Computed values

CrCoB (Pnma), spin-restricted by r²SCAN → formation energy from the elements -0.18 eV per atom
LiTi2Cl6 (C2) by r2SCAN+U+rVV10 → calculated bandgap energy 0.83 eV